PBEsol predicts that a (110)-oriented surface of ZrTiO$_4$ (zirconium titanate) (space group C2/m) (3.6 Å thick film) has an electron affinity of 3.90 eV. vdW-DF-cx gives a sheet of 2H-WTe2 (space group P63/mmc) (3 layers) an electron affinity of 3.85 eV. r2SCAN+rVV10 predicts that a two-dimensional structure of BiSbSeTe$_2$ (space group C2/m) (1-layer) has an electron affinity of 4.31 eV. HSE06@PBE gives a two-dimensional structure of Ge$_2$SSe (space group P2$_1$/m) (1-layer) an electron affinity of 3.10 eV. revPBE+D3(BJ) gives a two-dimensional structure of BiSb$_3$Te$_6$ (space group Cm) (2L) an electron affinity of 4.26 eV. LDA gives a two-dimensional structure of CaCdBr$_4$ (space group P2/m) (2L) an electron affinity of 4.49 eV. rev-vdW-DF2 predicts that a sheet of WSeTe (space group P63mc) (1 layer) (remark: doubtful) has an electron affinity of 4.09 eV. HSE06@PBE gives the GaAlS$_3$(010) surface (space group C2/m) (3.6 Å thick film) an electron affinity of 3.82 eV.